- the reaction Si2Cl6* → 2 SiCl3* on Si-terminated NbSi2(10-12) precovered with 7.8 Cl per nm², 1.53 nm² cell: rev-vdW-DF2 (remark: this method missed its lab check on clean surfaces' barriers; the surface itself rearranges; counts from the reactant's rearranged layer; the top may be too high, as its layer is in a higher form than the reactant's; only an estimate, as no saddle converged) energy of the transition state relative to the gas-phase reactant 3.79 eV
- SiHCl₃* → SiHCl₂* + Cl* step on Si-terminated CoSi₂(111) at an acetylacetonate (acac) precoverage of 3.4 nm⁻², 1.49 nm² cell, acac: acetylacetonate: rev-vdW-DF2 (remark: this method missed its lab check on clean surfaces' barriers; the layer has a lower arrangement that the search missed; the barrier may be too high, as the path starts above the reactants' lowest state; counts from the reactant's rearranged layer; the top may be too high, as its layer is in a higher form than the reactant's; the barrier may be too low, as DFT didn't follow the whole path) energy of the transition state relative to the gas-phase reactant 1.57 eV
- dissociation of adsorbed N₂H₄ into 2 adsorbed NH₂ on Mo(321) with 9.0 preadsorbed CO per nm², 1.11 nm² of surface per periodic cell: rev-vdW-DF2 (remark: this method missed its lab check on clean surfaces' barriers; the layer has a lower arrangement that the search missed; counts from the reactant's rearranged layer; the search may have missed a lower arrangement of the layer; any barrier to entering the layer is left out) energy of the transition state relative to the gas-phase reactant -1.92 eV
- the reaction NiCp(NO)* → Ni(NO)* + (Cp)* on Ni-terminated δ-Ni2Si(100) (axes b < a < c) precovered with 3.8 Cl per nm², 1.05 nm² cell: RPBE//rev-vdW-DF2 (remark: the barrier may be too high, as the path starts above the reactants' lowest state; the layer rearranges into a higher form than its reference, and a lower one may exist) energy of the transition state relative to the gas-phase reactant 0.54 eV, energy of the transition state less that on the clean surface, both relative to the gas 0.88 eV
- H abstraction from SiH₄* forming SiH₃* and H* on Ir(111) functionalized with 1.9 acac per nm², 1.61 nm² cell, acac: acetylacetonate: RPBE//rev-vdW-DF2 (remark: the path may rise further; any barrier to entering the layer is left out; only an estimate, as no saddle converged) energy of the transition state relative to the gas-phase reactant 0.45 eV
- reaction SiH3CH3* → CH3* + SiH3* on Si-terminated MnP-type RhSi(011) (axes b < a < c) precovered with 8.8 CH3 per nm², 1.58 nm² of surface per periodic cell: RPBE//rev-vdW-DF2 (remark: the layer has a lower arrangement that the search missed; counts from the reactant's rearranged layer; the top may be too high, as its layer is in a higher form than the reactant's; the search may have missed a lower arrangement of the layer; only an estimate, as no saddle converged) energy of the transition state relative to the gas-phase reactant 4.41 eV
- reaction Ru(chd)(CO)3* → Ru(cyclo[CH2CHCHCHCHCH])(CO)3* + H* on Al-terminated RuAl(100) precovered with 16.1 H per nm², 1.61 nm² cell, chd: 1,3-cyclohexadiene: rev-vdW-DF2 (remark: this method missed its lab check on clean surfaces' barriers; any barrier to entering the layer is left out) energy of the transition state relative to the gas-phase reactant -0.86 eV
- the reaction CH3CH2I* → CH3CHI* + H* on Ru(0001) precovered with 1.3 dmbd per nm², 1.59 nm² cell, dmbd: 2,3-dimethylbutadiene: r2SCAN+rVV10//rev-vdW-DF2 (remark: the same calculation in rev-vdW-DF2 missed its lab check on clean surfaces' barriers; any barrier to entering the layer is left out; only an estimate, as no saddle converged; further bonds break past the saddle; the top lies below the separated reactants or products) energy of the transition state relative to the gas-phase reactant -0.85 eV